crystal, system, method, remark, "infrared intensity (per cell, field normal to the surface) [km/mol]"
(101) surface of α-cristobalite SiO2 with 4.9 Q³ silanols/nm², "band of the torsion of OH bonded to Si (the lower in wavenumber of 2 such; one mode per cell) at the reacting site after the step O-SiMe3* + SiH2(NEt2)2 → O-SiH2(NEt2)* + SiMe3(NEt2) (earlier: SiMe3(NMe2) binds at O-H and loses NMe2 as HNMe2), slab model with a cell area of 1.6 nm²", rev-vdW-DF2, not checked against measurements; the product may have lower forms, 1.2